[r2SCAN] tetragonal LaNiRhAsP in P4/nmm, No. 129: net magnetization = 0.0 μB per atom